Relaxed structures from a DFT study of these cases:
- a 2-atom Al cluster on monolayer 1T-SnS2
- a single Al adatom on monolayer 1T-SnS2
- a 3-atom Al cluster on monolayer 1T-SnS2
- a 4-atom Al cluster on monolayer 1T-SnS2
- a 5-atom Al cluster on monolayer 1T-SnS2
- a 6-atom Al cluster on monolayer 1T-SnS2

They can include metastable forms and reference structures, such as a clean host or a free molecule. Learned potentials proposed many of the starting structures, and made any amorphous part.

A slab (Al6S32Sn16), relaxed in r2SCAN+rVV10:
54
Lattice="14.6212 0 0 7.3106 12.6623 0 0 0 21.4" pbc="T T F"
S 12.779 4.985 1.63
S 10.706 8.575 1.63
S 14.895 8.599 1.649
S 14.657 2.088 1.942
S 9.137 11.649 1.942
S 10.898 2.094 2.041
S 3.725 2.151 1.953
S 16.512 5.276 2.026
S 7.262 8.391 2.042
S 20.077 11.591 1.967
S 12.826 11.662 2.025
S 7.289 2.119 2.057
S 9.07 5.237 2.097
S 5.479 5.254 2.058
S 18.31 8.41 2.062
S 16.438 11.652 2.061
Sn 14.468 6.427 3.131
Sn 12.8 9.316 3.131
Sn 11.122 6.421 3.167
Sn 12.802 3.159 3.341
Sn 9.137 9.508 3.342
Sn 3.658 0.057 3.375
Sn 1.878 3.139 3.375
Sn 16.437 9.49 3.433
Sn 21.92 12.656 3.41
Sn 7.308 0.026 3.518
Sn 9.09 3.135 3.513
Sn 5.487 3.168 3.548
Sn 3.675 6.317 3.521
Sn 7.259 6.305 3.513
Sn 20.099 9.517 3.506
Sn 18.291 12.647 3.505
S 1.869 1.079 4.871
S 12.825 1.068 4.875
S 7.338 10.573 4.875
S 18.276 10.552 4.943
S 5.451 1.033 4.969
S 9.118 1.067 5.005
S 14.572 4.048 4.984
S 3.62 4.203 4.97
S 7.322 4.227 5.028
S 5.484 7.363 5.006
S 10.792 10.597 4.984
S 11.136 4.081 5.122
S 9.103 7.605 5.123
S 16.466 7.553 5.104
S 14.774 10.483 5.104
S 12.725 7.346 5.895
Al 12.917 4.902 6.315
Al 10.707 8.735 6.316
Al 14.76 8.525 6.472
Al 13.838 6.462 8.137
Al 12.516 8.762 8.141
Al 14.934 8.623 9.251

A slab (Al6S32Sn16), relaxed in PBEsol:
54
Lattice="14.5828 0 0 7.2914 12.629 0 0 0 21.3437" pbc="T T F"
S 5.666 5.233 1.075
S 7.296 1.772 1.487
S 3.533 1.924 1.701
S 9.11 5.457 1.684
S 16.254 5.396 1.784
S 12.675 11.602 1.905
S 10.965 2.111 1.969
S 12.725 5.232 2.01
S 10.897 8.485 1.956
S 14.51 8.47 1.966
S 9.069 11.538 2.001
S 16.414 11.56 1.978
S 14.691 2.159 2.109
S 7.185 8.454 2.113
S 18.259 8.521 2.054
S 20.136 11.6 2.06
Sn 5.492 3.25 2.425
Sn 8.863 3.192 3.048
Sn 7.043 6.107 3.052
Sn 10.825 6.36 3.267
Sn 14.533 12.605 3.308
Sn 3.584 0.014 3.438
Sn 10.986 0.003 3.412
Sn 12.816 3.111 3.427
Sn 3.642 6.27 3.405
Sn 14.631 6.344 3.354
Sn 12.734 9.576 3.36
Sn 2.078 3.28 3.476
Sn 9.056 9.491 3.524
Sn 16.418 9.464 3.496
Sn 0.057 0.034 3.559
Sn 20.012 9.515 3.639
S 10.875 4.261 4.91
S 12.754 7.285 4.928
S 16.318 7.349 4.917
S 10.963 10.499 4.916
S 14.549 10.546 4.877
S 5.517 0.842 5.02
S 9.172 0.828 4.994
S 1.897 0.91 5.027
S 12.733 1.108 4.983
S 9.254 7.324 4.989
S 7.311 10.564 5.034
S 18.176 10.668 4.965
Al 5.825 3.105 5.128
S 14.435 4.289 5.114
S 4.926 7.986 5.561
Al 5.984 6.103 5.927
S 4.434 4.486 6.144
Al 12.713 5.344 6.152
Al 9.717 2.583 6.3
S 7.631 3.39 6.507
Al 8.405 5.68 6.608
Al 10.701 4.639 7.491

A slab (Al6S32Sn16), relaxed in rev-vdW-DF2:
54
Lattice="14.7316 0 0 7.3658 12.7579 0 0 0 21.5616" pbc="T T F"
S 5.64 5.282 1.035
S 7.289 1.795 1.546
S 9.205 5.542 1.635
S 3.557 1.923 1.734
S 11.254 2.01 1.86
S 16.409 5.455 1.864
S 12.87 5.284 2.02
S 11.008 8.568 2.023
S 9.178 11.651 2.045
S 12.813 11.734 2.01
S 14.892 2.151 2.12
S 7.254 8.577 2.107
S 14.648 8.567 2.051
S 16.557 11.681 2.055
S 20.357 11.671 2.092
S 18.423 8.57 2.155
Sn 5.484 3.33 2.446
Sn 9.115 3.184 2.888
Sn 7.076 6.184 3.014
Sn 10.921 6.39 3.279
Sn 7.313 0.022 3.432
Sn 12.989 3.114 3.404
Sn 14.762 6.403 3.433
Sn 18.492 12.742 3.43
Sn 3.61 0.017 3.519
Sn 2.099 3.303 3.51
Sn 12.857 9.681 3.456
Sn 0.061 0.015 3.607
Sn 18.389 6.338 3.564
Sn 9.134 9.588 3.562
Sn 16.568 9.574 3.596
Sn 20.224 9.6 3.69
S 11.03 4.249 4.898
S 12.88 1.116 5.008
S 12.847 7.301 5.009
S 9.338 7.388 5.038
S 16.438 7.437 5.03
S 11.052 10.591 5.002
S 14.678 10.67 4.991
S 18.384 10.78 5.035
S 9.28 0.827 5.068
S 1.89 0.896 5.111
S 7.38 10.646 5.107
S 5.533 0.915 5.154
Al 5.683 3.191 5.173
S 14.567 4.304 5.186
S 7.818 3.803 5.72
S 4.938 8.034 5.656
Al 12.802 5.326 6.198
Al 9.71 2.671 6.303
Al 5.985 6.21 6.306
S 4.468 4.536 6.43
Al 8.49 5.918 6.671
Al 10.721 4.702 7.52

A slab (Al6S32Sn16), relaxed in PBEsol:
54
Lattice="14.5828 0 0 7.2914 12.629 0 0 0 21.3437" pbc="T T F"
S 16.382 5.064 1.809
S 12.598 5.36 1.754
S 10.901 2.047 1.949
S 14.661 2.007 1.95
S 7.295 2.092 1.892
S 5.521 5.212 1.942
S 9.04 5.245 1.911
S 7.286 8.415 1.942
S 10.931 8.474 1.937
S 18.243 8.521 1.905
S 14.585 8.583 1.917
S 3.678 2.089 2.025
S 9.134 11.584 2.002
S 12.762 11.611 2.013
S 16.407 11.595 2.015
S 20.057 11.554 1.99
Sn 14.556 6.294 3.148
Sn 3.649 6.313 3.311
Sn 10.849 6.304 3.253
Sn 7.309 0.08 3.436
Sn 1.833 3.095 3.408
Sn 5.549 3.144 3.396
Sn 9.096 3.11 3.362
Sn 12.766 3.13 3.351
Sn 7.278 6.353 3.447
Sn 9.092 9.484 3.443
Sn 12.736 9.518 3.392
Sn 16.462 9.5 3.392
Sn 5.487 9.456 3.465
Sn 7.276 12.602 3.497
Sn 10.917 12.619 3.52
Sn 18.275 12.605 3.5
S 5.492 1.092 4.946
S 9.13 1.082 4.938
S 7.329 4.201 4.891
S 9.165 7.358 4.87
S 12.747 0.938 4.987
S 1.822 1.029 4.972
S 5.577 7.396 4.953
S 7.304 10.499 4.953
S 10.959 10.512 4.951
S 18.225 10.512 4.952
S 3.536 4.114 5.149
S 10.861 4.408 5.09
S 14.575 10.425 5.076
S 12.7 7.484 5.233
S 16.425 7.499 5.265
S 14.648 4.117 5.428
Al 12.739 5.263 6.082
Al 16.484 5.313 6.208
Al 14.572 8.453 6.326
Al 13.109 6.848 8.092
Al 15.842 6.806 8.211
Al 14.465 8.776 8.987

A slab (Al6S32Sn16), relaxed in rev-vdW-DF2:
54
Lattice="14.7316 0 0 7.3658 12.7579 0 0 0 21.5616" pbc="T T F"
S 12.692 5.467 1.696
S 16.52 5.064 1.763
S 7.373 2.107 1.933
S 5.602 5.246 1.95
S 9.116 5.294 1.933
S 18.434 8.648 1.905
S 14.737 8.675 1.926
S 14.844 1.977 1.953
S 10.994 2.053 1.969
S 7.366 8.511 1.977
S 11.03 8.58 1.957
S 9.23 11.696 2.047
S 20.268 11.667 2.036
S 3.734 2.1 2.061
S 12.899 11.735 2.061
S 16.57 11.726 2.063
Sn 14.692 6.329 3.125
Sn 10.951 6.368 3.247
Sn 12.913 3.174 3.329
Sn 18.401 6.369 3.278
Sn 1.853 3.119 3.426
Sn 9.192 3.141 3.402
Sn 5.613 3.178 3.437
Sn 12.868 9.609 3.426
Sn 16.633 9.591 3.42
Sn 7.385 0.089 3.488
Sn 7.344 6.422 3.488
Sn 5.54 9.545 3.512
Sn 9.186 9.585 3.497
Sn 11.026 12.747 3.581
Sn 18.472 12.739 3.558
Sn 22.08 12.731 3.557
S 7.406 4.244 4.949
S 9.27 7.43 4.908
S 1.836 1.045 5.035
S 12.879 0.966 5.042
S 5.554 1.103 5.014
S 9.223 1.097 5.003
S 5.63 7.466 5
S 7.376 10.605 5.014
S 11.082 10.623 5.016
S 18.406 10.616 5.006
S 10.982 4.488 5.134
S 14.724 10.514 5.134
S 3.546 4.145 5.202
S 12.824 7.559 5.285
S 16.608 7.58 5.328
S 14.797 4.188 5.551
Al 12.865 5.328 6.143
Al 16.663 5.379 6.262
Al 14.725 8.504 6.348
Al 13.257 6.901 8.182
Al 16.019 6.864 8.295
Al 14.623 8.855 9.023
